DFT results

Crystal & Space group & System & Method & Result \\
\hline
InSb4Te7 & #164 & +1.6% biaxial strain in the (0001) plane & rev-vdW-DF2 & electronic DOS in a window of about ±0.4 eV centered on the Fermi energy 0.288 states/eV per atom; strain energy 2.807 meV per atom; average in-plane stress (σ_xx + σ_yy)/2 (tensile > 0) 0.795 GPa \\
Zn5Ir6Al & Immm & +2% uniaxial strain along [100] & mBEEF & electronic DOS in a window of about ±0.4 eV centered on the Fermi energy 0.718 states/eV per atom \\
Al2CuCoIr2Ti2 & #115 & spins parallel & LDA & electronic DOS in a window of about ±0.4 eV centered on the Fermi energy 0.632 states/eV per atom; electron spin polarization in an energy window around E_F 9.76 %; maximum local spin moment 0.843 μ_B \\
Fe5InS8 & #12 & - & PBEsol & electronic DOS in a window of about ±0.4 eV centered on the Fermi energy 0.786 states/eV per atom; electron spin polarization in an energy window around E_F -14.20 %; maximum local spin moment 0.944 μ_B \\
W2Nb2CN2 & #5 & Imm2 order & optB88-vdW & electronic DOS in a window of about ±0.4 eV centered on the Fermi energy 0.391 states/eV per atom \\
CGe13Si2 & P3m1 & +2% biaxial strain in the (0001) plane & HSE06 & electronic DOS in a window of about ±0.4 eV centered on the Fermi energy 0.043 states/eV per atom \\
Nb3ZrSe8 & #166 & - & LDA & electronic DOS in a window of about ±0.4 eV centered on the Fermi energy 0.539 states/eV per atom \\
CrScO4 & #141 & started as I41/amd & r2SCAN & electronic DOS in a window of about ±0.4 eV centered on the Fermi energy 0.323 states/eV per atom; electron spin polarization in an energy window around E_F 99.81 %; maximum local spin moment 1.025 μ_B \\
Al5LiIr6 & #65 & +1.5% uniaxial strain along [001], other dimensions held & MS-PBEl & electronic DOS in a window of about ±0.4 eV centered on the Fermi energy 0.208 states/eV per atom \\
Sn5SiGe6 & #156 & -1% biaxial strain in the (0001) plane & MS-B86bl & electronic DOS in a window of about ±0.4 eV centered on the Fermi energy 0.069 states/eV per atom \\
Cr2NiCu & P4/mmm & - & PBEsol+SOC & electronic DOS in a window of about ±0.4 eV centered on the Fermi energy 1.047 states/eV per atom; maximum local spin moment 1.456 μ_B; max. abs. orbital moment on a single atom 0.007 μ_B \\
CdSnAs2 (cadmium tin arsenide) & #40 & +1.5% biaxial strain in the (001) plane & PBEsol & electronic DOS in a window of about ±0.4 eV centered on the Fermi energy 0.145 states/eV per atom; strain energy 2.122 meV per atom; average in-plane stress (σ_xx + σ_yy)/2 (tensile > 0) 0.824 GPa \\
Pt3Ti2S3Se7 & #156 & at 3 GPa & OFR2 & electronic DOS in a window of about ±0.4 eV centered on the Fermi energy 0.285 states/eV per atom \\
Nb2Ir3Ru3 & P-3m1 & - & HSE06 & electronic DOS in a window of about ±0.4 eV centered on the Fermi energy 0.640 states/eV per atom \\
TaTi3Li2O8 & #212 & - & r2SCAN & electronic DOS in a window of about ±0.4 eV centered on the Fermi energy 0.440 states/eV per atom; G_H 63.19 GPa; polycrystalline Young's modulus (Hill) 163.9 GPa; elastic constant C11 198.8 GPa; elastic constant C12 102.4 GPa; elastic constant C44 75.74 GPa \\
ZrPd6Ga & Amm2 & +0.5% biaxial strain in the (001) plane & HSE06 & electronic DOS in a window of about ±0.4 eV centered on the Fermi energy 0.218 states/eV per atom \\
Au8Fe2Nb & #12 & on the lattice of NbFe2Pd8 & HSE06 & electronic DOS in a window of about ±0.4 eV centered on the Fermi energy 0.303 states/eV per atom; electron spin polarization in an energy window around E_F -17.27 %; maximum local spin moment 3.305 μ_B \\
PdPtCo3 & #160 & no spin & r²SCAN+rVV10 & electronic DOS in a window of about ±0.4 eV centered on the Fermi energy 2.093 states/eV per atom \\
NbTaS4 & #164 & -2% biaxial strain in the (0001) plane & r2SCAN & electronic DOS in a window of about ±0.4 eV centered on the Fermi energy 0.625 states/eV per atom \\
Sc2HfLa6 & #12 & C2/m order with 67% unlike pairs & PBEsol & electronic DOS in a window of about ±0.4 eV centered on the Fermi energy 1.487 states/eV per atom; total energy with respect to the Immm-ordered phase 1.623 meV per atom \\
SnGePb4 & #156 & - & LDA & electronic DOS in a window of about ±0.4 eV centered on the Fermi energy 0.232 states/eV per atom \\
Sn3NbS3Se5 & #6 & - & TASK & electronic DOS in a window of about ±0.4 eV centered on the Fermi energy 0.167 states/eV per atom \\
AgCd3Sc8 & #12 & +3.38% shear strain between [010] and [100] & mBEEF & electronic DOS in a window of about ±0.4 eV centered on the Fermi energy 1.298 states/eV per atom \\
Pt3NbS4Se4 & #187 & - & v2-sregTM & electronic DOS in a window of about ±0.4 eV centered on the Fermi energy 0.599 states/eV per atom \\